Computed values

formula & space group & theory & result \\
\hline
MnNbO3 & R-3 & PBEsol+DMFT & largest lasting moment of a d shell in the paramagnet 4.781 μB; largest instantaneous moment of a d shell 4.806 μB \\
Mo$_{3}$Al$_{3}$Co$_{2}$ & Pmm2 & PBEsol+DMFT & largest lasting moment of a d shell in the paramagnet 0.297 μB; largest instantaneous moment of a d shell 1.774 μB; mass enhancement of the quasiparticles 1.359 \\